Simulation summary

B20 MnSi (P213), (210) surface by r²SCAN => surface energy 1.85 J m-2
CsRbGeCl6 (F-43m), (110) surface by r²SCAN+rVV10 => surface energy 0.22 J m-2
(10$\bar{1}$4)-oriented rhombohedral WMo$_6$ surface (#166) by r²SCAN+D4 => surface energy 3.58 J m-2
(116)-oriented tetragonal Zn$_2$GeP$_2$Te surface (#119) by r²SCAN+rVV10 => surface energy 0.68 J m-2
(001)-oriented tetragonal MgFeScO$_4$ surface (#91) by r²SCAN+U => surface energy 1.48 J m-2
(010)-oriented monoclinic LaAcBe$_2$O$_5$ surface (#9) by r²SCAN => surface energy 1.69 J m-2
(0001)-oriented hexagonal Cs$_3$Ag surface (#187) by r²SCAN => surface energy 0.06 J m-2
orthorhombic LiHfO(AsO$_4$) (#62), (011) slab by r²SCAN (remark: perhaps lowered by a distortion) => surface energy 1.01 J m-2
(111)-oriented cubic PdIn surface (#221) by r²SCAN => surface energy 1.01 J m-2
(112)-oriented orthorhombic Gd$_2$Mn$_2$Ni$_5$Cu$_3$ surface (#36) by r²SCAN => surface energy 1.79 J m-2
phenakite (Be$_2$SiO$_4$), (01$\bar{1}$2) slab by r²SCAN => surface energy 1.43 J m-2
TlAuGeTe3 (I422), (211) surface by r²SCAN => surface energy 0.22 J m-2